DFT results

formula; symmetry; theory; remark; result
triclinic copper vanadium fluoride CuV2F12; P-1, no. 2; r2SCAN+rVV10; -; "elastic constant (C24) 4.7 GPa; elastic constant (C25) -1.8 GPa; elastic constant (C26) 9.0 GPa; elastic constant (C34) 1.4 GPa; elastic constant (C35) 0.5 GPa; elastic constant (C36) -2.7 GPa"
fluorite-type yttrium dihydride; -; DFT (r2SCAN); -; "elastic constant (C11) 139 GPa; elastic constant (C12) 58.4 GPa; elastic constant (C44) 74.9 GPa"
LiInNb3Cl9; P-1; DFT (r2SCAN); -; "elastic constant (C11) 48.8 GPa; elastic constant (C12) 12.6 GPa; elastic constant (C13) 11.3 GPa; elastic constant (C22) 35.3 GPa; elastic constant (C23) 16.6 GPa; elastic constant (C33) 34.1 GPa"
BaLaAsO; Pmc21; r2SCAN+rVV10; elastically unstable; "elastic constant (C11) 77.0 GPa; elastic constant (C12) 39.5 GPa; elastic constant (C13) 24.6 GPa; elastic constant (C22) 65.5 GPa; elastic constant (C23) 29.7 GPa; elastic constant (C33) 96.1 GPa"
triclinic Cs2PSe5; P-1, no. 2; r2SCAN+rVV10; -; "elastic constant (C24) -1.7 GPa; elastic constant (C25) -2.2 GPa; elastic constant (C26) -1.9 GPa; elastic constant (C34) 2.1 GPa; elastic constant (C35) -0.8 GPa; elastic constant (C36) -0.2 GPa"
Sc3MgO; Pm-3m; DFT (r2SCAN); -; "elastic constant (C11) 161 GPa; elastic constant (C12) 54.9 GPa; elastic constant (C44) 79.7 GPa"
triclinic C9H10Br2O; P-1, no. 2; r2SCAN+rVV10; -; "elastic constant (C24) 3.5 GPa; elastic constant (C25) -1.0 GPa; elastic constant (C26) -4.6 GPa; elastic constant (C34) 1.6 GPa; elastic constant (C35) 3.4 GPa; elastic constant (C36) -0.2 GPa"
C12H10I3N2Sb; P-1; r2SCAN+rVV10; -; "elastic constant (C11) 44.7 GPa; elastic constant (C12) 33.1 GPa; elastic constant (C13) 6.9 GPa; elastic constant (C22) 34.0 GPa; elastic constant (C23) 7.3 GPa; elastic constant (C33) 15.2 GPa"
triclinic C11H19ClNNbOSi; P-1, no. 2; r2SCAN+rVV10; -; "elastic constant (C45) -0.9 GPa; elastic constant (C46) -0.9 GPa; elastic constant (C56) -1.4 GPa"
monoclinic yttrium silver oxide YAg2O4; C2/c, no. 15; DFT (r2SCAN); -; "elastic constant (C11) 211 GPa; elastic constant (C12) 105 GPa; elastic constant (C13) 113 GPa; elastic constant (C22) 291 GPa; elastic constant (C23) 115 GPa; elastic constant (C33) 205 GPa"
monoclinic Ca5N2S2; C2/m, no. 12; DFT (r2SCAN); -; "elastic constant (C11) 112 GPa; elastic constant (C12) 49.2 GPa; elastic constant (C13) 33.7 GPa; elastic constant (C22) 116 GPa; elastic constant (C23) 61.3 GPa; elastic constant (C33) 88.3 GPa"
MgCdTe2; I-42d; r2SCAN+rVV10; -; "elastic constant (C11) 50.6 GPa; elastic constant (C12) 35.1 GPa; elastic constant (C13) 35.2 GPa; elastic constant (C33) 51.3 GPa; elastic constant (C44) 18.9 GPa; elastic constant (C66) 18.8 GPa"